PBE run on Hg1 In1 O2 in P63/mmc finished: calculated VBM–CBM gap = 0.00 eV